Na₈Au₂Te₅Cl₃₀ (space group P-1) | DFT-r2SCAN | rigidity modulus: 4 GPa | Young's modulus E: 10 GPa
Ge₁₀Se₁₇F₆ (space group C2) | r2SCAN+rVV10 | crystallographic density Dx: 4.24 g/cm3 | energy relative to the most stable decomposition products: 41 meV per atom | cohesive energy per atom: 3.56 eV atom⁻¹
ScZr₂V₃N₃ (space group P4/mmm) | DFT-r2SCAN | bulk modulus K: 203 GPa
Ba₂₄HgHf₅O₃₄(O₂) (space group P1), (10-1) slab | DFT-r2SCAN (remark: perhaps lowered by a distortion) | specific surface energy: 0.69 J/m2
Ti5IrO12 (space group F222) | r2SCAN+U (remark: the magnetic order is undecided) | net magnetization: 0.06 μB/atom
In₃AsSe₆ (space group P-1) | DFT-HSE06 | theoretical minimum direct band gap: 1.95 eV
CuIn₂Sn₂ (space group P4bm), (310) slab | DFT-r2SCAN | specific surface energy: 0.47 J/m2
TaRh₆Ga₅ (space group Cmmm), (010) slab | RPBE | RPBE adsorption energy of H: 0.00 eV | RPBE adsorption energy of S: -0.79 eV | hydrogen adsorption energy minus sulfur adsorption energy calculated with the RPBE functional: 0.79 eV